{"formula": "4H-SiC slab with SiO2-covered polar surfaces", "case": "C atom (bonded to 1 C at 1.47 Å and 3 Si at 1.83 to 1.92 Å; bonded to the added C; 3.4 Å into the 4H-SiC from the interface at the C face (000-1) of 4H-SiC) at interstitial C (charge -1; spin moment 1 μB; 2.2 Å into the 4H-SiC from the interface at the C face (000-1) of 4H-SiC) in a stack", "xc": "PBEsol ΔSCF on HSE06 geometries", "remark": "atoms' shifts narrowly missed their lab check; one small model of the interface", "initial-state part of the C 1s shift (relative to the same atom without the defect) [eV]": -0.25, "final-state (screening) part of the C 1s shift (relative to the same atom without the defect) [eV]": -0.09}
{"formula": "Ir(111), with a quarter layer of O in fcc hollows (2×2)", "case": "C atom (bonded to 3 C and Ru; one of 2 alike) of intact adsorbed Ru(EtCp)2, coverage 0.98 per nm²", "xc": "r2SCAN ΔSCF on r2SCAN+rVV10 geometries", "remark": "not checked against measurements; partly dissociated, with a bond stretched by over 18%", "initial-state part of the C 1s shift (relative to C bonded to 3 C and Ru in gaseous Ru(EtCp)2, after adding the adsorbate-free surface's work function) [eV]": 2.13}
{"formula": "bare NiAl(110)", "case": "C atom (bonded to 3 H and Si; one of 3 alike) of intact adsorbed SiHMe3, coverage 1.08 per nm²", "xc": "r2SCAN ΔSCF on r2SCAN+rVV10 geometries", "remark": "not checked against measurements", "initial-state part of the C 1s shift (relative to C bonded to 3 H and Si in gaseous SiHMe3, after adding the adsorbate-free surface's work function) [eV]": 1.09}
{"formula": "(0001) surface of ruthenium with every fcc hollow occupied by one hydrogen atom", "case": "C atom (in C7H20NSi, which has no bond to the surface; bonded to 3 H and C; one of 2 alike) of reacted SiMe3(NEt2) (turned into C7H20NSi (with H from the slab, with no bond to the surface)), adsorption density 0.99 nm⁻²", "xc": "r2SCAN ΔSCF on r2SCAN+rVV10 geometries", "remark": "not checked against measurements; other products may be lower", "initial-state part of the C 1s shift (relative to C bonded to 3 H and C in gaseous SiMe3(NEt2), after adding the adsorbate-free surface's work function) [eV]": 2.50}
{"formula": "pristine TiN (100) facet", "case": "C atom (bonded to H, N and 2 C; one of 2 alike) of intact adsorbed SiH3(NiPr2), adsorption density 0.86 nm⁻²", "xc": "r2SCAN ΔSCF on r2SCAN+rVV10 geometries", "remark": "not checked against measurements", "initial-state part of the C 1s shift (relative to C bonded to H, N and 2 C in gaseous SiH3(NiPr2), after adding the adsorbate-free surface's work function) [eV]": -0.26}
{"formula": "Mo(110) surface with a 1/2 ML (2×1) oxygen overlayer in threefold sites", "case": "C atom (in C4H9S; bonded to 3 H and C) of reacted BuSH (split into C4H9S (on Mo) and H (on Mo)), adsorption density 0.89 nm⁻²", "xc": "r2SCAN ΔSCF on r2SCAN+rVV10 geometries", "remark": "not checked against measurements; other products may be lower", "initial-state part of the C 1s shift (relative to C bonded to 3 H and C in gaseous BuSH, after adding the adsorbate-free surface's work function) [eV]": 0.53}
{"formula": "pristine β-Si3N4(0001)", "case": "C atom (bonded to O, and to N and Si of the surface) of intact adsorbed CO, adsorption density 0.67 nm⁻²", "xc": "r2SCAN ΔSCF on r2SCAN+rVV10 geometries", "remark": "not checked against measurements; the surface is metastable, as it has a lower form", "initial-state part of the C 1s shift (relative to C bonded to O in gaseous CO) [eV]": 1.78}
{"formula": "diamond (carbon)", "case": "(O_C–B_C) defect complex, charge +1, atom: C with 3 C at 1.51 to 1.52 Å and 1 O at 1.63 Å, 1.6 Å from the defect", "xc": "r2SCAN ΔSCF", "remark": "such values missed their lab check", "initial-state part of the C 1s shift (relative to the perfect crystal) [eV]": 3.03}
{"formula": "ZrO2(-111) (monoclinic, hydroxylated, bridging OH at 4.5 nm⁻²)", "case": "C atom (in C2F3O2; bonded to 2 O and C) of the adsorbed product of the step OH* + CF3COOH → O2CCF3* + H2O, adsorption density 0.75 nm⁻²", "xc": "r2SCAN ΔSCF on r2SCAN+rVV10 geometries", "remark": "not checked against measurements; the product may have lower forms", "initial-state part of the C 1s shift (relative to C bonded to 2 O and C in gaseous CF3COOH) [eV]": -0.58}
{"formula": "bare, unpassivated (-111) surface of the monoclinic polymorph of HfO2", "case": "C atom (bonded to 4 F) of intact adsorbed CF4, adsorption density 0.76 nm⁻²", "xc": "r2SCAN ΔSCF on r2SCAN+rVV10 geometries", "remark": "not checked against measurements", "initial-state part of the C 1s shift (relative to C bonded to 4 F in gaseous CF4) [eV]": 0.97}
{"formula": "bare Cu(111) surface", "case": "C atom (bonded to 3 H and C) of intact adsorbed EtSH, adsorption density 1.14 nm⁻²", "xc": "r2SCAN ΔSCF on r2SCAN+rVV10 geometries", "remark": "not checked against measurements", "initial-state part of the C 1s shift (relative to C bonded to 3 H and C in gaseous EtSH, after adding the adsorbate-free surface's work function) [eV]": 1.13}
{"formula": "bare Rh(111)", "case": "C atom (in C8H10O2Ru; bonded to 3 H and C; one of 2 alike) of the adsorbed product of the step Ru(dmbd)(CO)3 → Ru(dmbd)(CO)2* + CO* (dmbd = 2,3-dimethylbutadiene), coverage 1.01 per nm²", "xc": "r2SCAN ΔSCF on r2SCAN+rVV10 geometries", "remark": "not checked against measurements; the product may have lower forms", "initial-state part of the C 1s shift (relative to C bonded to 3 H and C in gaseous Ru(dmbd)(CO)3, after adding the adsorbate-free surface's work function) [eV]": 0.07}